[rev-vdW-DF2//r2SCAN+rVV10] silicon (110) surface, fully hydrogen-terminated with one H per top Si atom, after adsorbing 1.6 HF per nm², removal of one surface atom as SiHF2(g), 1.25 nm² surface cell (remark: not checked against measurements; a rebuilt layer, which a real surface needn't reach; an upper bound): removal energy at the easiest site found, with any ligands taken from the surface = 2.95 eV
[rev-vdW-DF2//r2SCAN+rVV10] Cu(111) surface carrying 9.1 adsorbed chlorine atoms per nm², with no termination before adsorption, removal of one surface atom as CuCl(g), 0.66 nm² surface cell (remark: not checked against measurements; an upper bound): removal energy at the easiest site found, with any ligands taken from the surface = 1.94 eV
[HSE06//r2SCAN+rVV10] initially bare Si0.5Ge0.5(100), with buckled dimers (p(2×2)), after adsorbing 4.9 HF per nm², removal of one surface atom as GeH(g), 1.23 nm² surface cell (remark: not checked against measurements; a rebuilt layer, which a real surface needn't reach; an upper bound; one random arrangement of the alloy): removal energy at the easiest site found, with any ligands taken from the surface = 4.64 eV
[RPBE//r2SCAN+rVV10] reconstructed, initially clean β-Si₃N₄(0001) slab with 3 Cl substituted for each of 2.0 N atoms per nm², removal of one surface atom as SiCl4(g), 1.50 nm² surface cell (remark: not checked against measurements; a rebuilt layer, which a real surface needn't reach; an upper bound): removal energy at the easiest site found, with any ligands taken from the surface = 7.25 eV
[rev-vdW-DF2//r2SCAN+rVV10] Al(111) surface carrying 10.9 adsorbed bromine atoms per nm², with no termination before adsorption, removal of one surface atom as AlBr3(g), 0.83 nm² surface cell (remark: not checked against measurements; a rebuilt layer, which a real surface needn't reach; an upper bound): removal energy at the easiest site found, with any ligands taken from the surface = 0.87 eV
[HSE06//r2SCAN+rVV10] initially clean monoclinic HfO₂(-111) with 5.3 HF per nm² adsorbed, removal of one surface atom as HfF4(g), 1.31 nm² surface cell (remark: not checked against measurements; a rebuilt layer, which a real surface needn't reach; an upper bound): removal energy at the easiest site found, with any ligands taken from the surface = 6.02 eV
[RPBE//r2SCAN+rVV10] F-substituted, OH-terminated amorphous InGaZnO₄ (rearranged, 5.2 OH nm⁻² replaced), removal of one surface atom as InF3(g), 1.16 nm² surface cell (remark: not checked against measurements; an upper bound; one patch of a glass that a learned potential made): removal energy at the easiest site found, with any ligands taken from the surface = 3.28 eV
[r2SCAN+rVV10] F adsorbed on clean InP(110), coverage 4.1 nm⁻², removal of one surface atom as PF3(g), 1.47 nm² surface cell (remark: not checked against measurements; a rebuilt layer, which a real surface needn't reach; an upper bound): removal energy at the easiest site found, with any ligands taken from the surface = 0.67 eV
[r2SCAN+rVV10] F-adsorbed diamond(100) (θ = 23.7 F/nm², clean starting surface: 2×1, symmetric dimers), removal of one surface atom as CF2(g), 1.01 nm² surface cell (remark: not checked against measurements; a rebuilt layer, which a real surface needn't reach; an upper bound; r2SCAN+rVV10's magnetism here may be an artefact): removal energy at the easiest site found, with any ligands taken from the surface = 2.80 eV
[HSE06//r2SCAN+rVV10] initially clean Ge(100)-p(2×2) with buckled dimers after adsorption of 18.8 O atoms per nm², removal of one surface atom as GeO(g), 1.28 nm² surface cell (remark: not checked against measurements; a rebuilt layer, which a real surface needn't reach; an upper bound): removal energy at the easiest site found, with any ligands taken from the surface = 3.47 eV
[rev-vdW-DF2//r2SCAN+rVV10] initially clean NiSi(010) (Pnma setting, b the shortest axis) after adsorption of 10.6 H/nm², removal of one surface atom as Ni(g), 1.13 nm² surface cell (remark: not checked against measurements; a rebuilt layer, which a real surface needn't reach; an upper bound; the starting surface has a lower form): removal energy at the easiest site found, with any ligands taken from the surface = 5.69 eV
[HSE06//r2SCAN+rVV10] Cl adsorbed on clean GaAs(110), coverage 17.7 nm⁻², removal of one surface atom as GaCl3(g), 1.35 nm² surface cell (remark: not checked against measurements; a rebuilt layer, which a real surface needn't reach; an upper bound): removal energy at the easiest site found, with any ligands taken from the surface = 0.28 eV
[r2SCAN+rVV10] Mo(110) surface carrying 14.3 adsorbed fluorine atoms per nm², with no termination before adsorption, removal of one surface atom as MoF6(g), 0.84 nm² surface cell (remark: not checked against measurements; an upper bound): removal energy at the easiest site found, with any ligands taken from the surface = 8.39 eV
[rev-vdW-DF2//r2SCAN+rVV10] initially bare monoclinic ZrO2(-111), after adsorbing 5.3 HBr per nm², removal of one surface atom as H2O(g), 1.33 nm² cell (remark: not checked against measurements; a rebuilt layer, which a real surface needn't reach; an upper bound): removal energy at the easiest site found, with any ligands taken from the surface = 1.25 eV
[rev-vdW-DF2//r2SCAN+rVV10] initially bare anatase TiO2(101), after replacing 3.4 O per nm² by 2 Br each, removal of one surface atom as TiBr4(g), 1.16 nm² cell (remark: not checked against measurements; an upper bound): removal energy at the easiest site found, with any ligands taken from the surface = 2.22 eV
[r2SCAN+rVV10] initially bare Ag(100), after adsorbing 9.0 Br per nm², removal of one surface atom as Ag(g), 1.33 nm² cell (remark: not checked against measurements; a rebuilt layer, which a real surface needn't reach; an upper bound): removal energy at the easiest site found, with any ligands taken from the surface = 3.97 eV
[rev-vdW-DF2//r2SCAN+rVV10] O adsorbed on clean TiN(100), coverage 11.2 nm⁻², removal of one surface atom as NO(g), 0.71 nm² surface cell (remark: not checked against measurements; a rebuilt layer, which a real surface needn't reach; an upper bound; the slab may be too thin): removal energy at the easiest site found, with any ligands taken from the surface = 5.21 eV
[RPBE//r2SCAN+rVV10] fluorinated rutile SnO₂(110) surface (4.7 terminal and 4.7 bridging F per nm²) after adsorption of 4.7 HF per nm², removal of one surface atom as SnF4(g), 1.29 nm² surface cell (remark: not checked against measurements; a rebuilt layer, which a real surface needn't reach; an upper bound; sensitive to the slab's thickness): removal energy at the easiest site found, with any ligands taken from the surface = 0.37 eV
[RPBE//r2SCAN+rVV10] 3.7 HCl per nm² adsorbed on hydroxylated wurtzite ZnO(0001) with 5.6 bridging OH per nm², removal of one surface atom as ZnCl2(g), 1.08 nm² surface cell (remark: not checked against measurements; a rebuilt layer, which a real surface needn't reach; an upper bound; the polar slab has an unscreened field): removal energy at the easiest site found, with any ligands taken from the surface = 2.24 eV
[RPBE//r2SCAN+rVV10] MgO(100) slab with 11.4 HBr per nm² adsorbed on its originally bare surface, removal of one surface atom as H2O(g), 1.41 nm² surface cell (remark: not checked against measurements; a rebuilt layer, which a real surface needn't reach; an upper bound): removal energy at the easiest site found, with any ligands taken from the surface = 0.55 eV
[r2SCAN+rVV10] single-layer MoS₂ after substitution of 8.6 S/nm² by F, removal of one surface atom as SF4(g), 1.40 nm² surface cell (remark: not checked against measurements; a rebuilt layer, which a real surface needn't reach; an upper bound): removal energy at the easiest site found, with any ligands taken from the surface = 15.12 eV
[r2SCAN+rVV10] rearranged hydroxylated (OH-terminated) hexagonal La₂O₃(0001) surface at an adsorbed HF coverage of 1.7 nm⁻², removal of one surface atom as H2O(g), 1.20 nm² surface cell (remark: not checked against measurements; a rebuilt layer, which a real surface needn't reach; an upper bound): removal energy at the easiest site found, with any ligands taken from the surface = 1.16 eV
[RPBE//r2SCAN+rVV10] GaN(10-10) slab with 4.1 HCl per nm² adsorbed on its originally bare surface, removal of one surface atom as GaCl3(g), 0.99 nm² surface cell (remark: not checked against measurements; an upper bound): removal energy at the easiest site found, with any ligands taken from the surface = 4.64 eV
[r2SCAN+rVV10] initially bare Au(100), after adsorbing 8.9 Br per nm², removal of one surface atom as AuBr3(g), 1.34 nm² cell (remark: not checked against measurements; a rebuilt layer, which a real surface needn't reach; an upper bound): removal energy at the easiest site found, with any ligands taken from the surface = 2.40 eV
[r2SCAN+rVV10] initially bare cubic TaN(100), after replacing 10.4 N per nm² by O, removal of one surface atom as NO(g), 0.77 nm² surface cell (remark: not checked against measurements; a rebuilt layer, which a real surface needn't reach; an upper bound; r2SCAN+rVV10's magnetism here may be an artefact; the starting surface has a lower form): removal energy at the easiest site found, with any ligands taken from the surface = 9.65 eV
[HSE06//r2SCAN+rVV10] hydroxylated α-Al2O3(0001), with 15.3 bridging OH per nm², after replacing 5.1 OH per nm² by Cl, removal of one surface atom as AlCl3(g), 1.37 nm² cell (remark: not checked against measurements; a rebuilt layer, which a real surface needn't reach; an upper bound): removal energy at the easiest site found, with any ligands taken from the surface = 2.08 eV
[rev-vdW-DF2//r2SCAN+rVV10] O adsorbed on clean RuAl(110), coverage 8.0 nm⁻², removal of one surface atom as AlO(g), 1.00 nm² surface cell (remark: not checked against measurements; a rebuilt layer, which a real surface needn't reach; an upper bound; r2SCAN+rVV10's magnetism here may be an artefact): removal energy at the easiest site found, with any ligands taken from the surface = 7.51 eV
[HSE06//r2SCAN+rVV10] initially clean, siloxane-terminated α-quartz SiO₂(0001) surface after adsorption of 3.5 HF molecules per nm², removal of one surface atom as H2O(g), 1.44 nm² surface cell (remark: not checked against measurements; a rebuilt layer, which a real surface needn't reach; an upper bound): removal energy at the easiest site found, with any ligands taken from the surface = 1.38 eV
[RPBE//r2SCAN+rVV10] initially bare Pd(110), after adsorbing 9.3 Cl per nm², removal of one surface atom as PdCl2(g), 0.86 nm² cell (remark: not checked against measurements; a rebuilt layer, which a real surface needn't reach; an upper bound; its electronic state is in doubt; r2SCAN+rVV10's magnetism here may be an artefact): removal energy at the easiest site found, with any ligands taken from the surface = 1.10 eV
[r2SCAN+rVV10] initially bare Ru(10-10), after adsorbing 4.4 O per nm², removal of one surface atom as RuO3(g), 0.92 nm² cell (remark: not checked against measurements; an upper bound; r2SCAN+rVV10's magnetism here may be an artefact): removal energy at the easiest site found, with any ligands taken from the surface = 9.48 eV